Crystal	Method	E − E_initial [eV]
Si: silicon with 2 C and 1 F added, structure cf98ac	r2SCAN	-0.47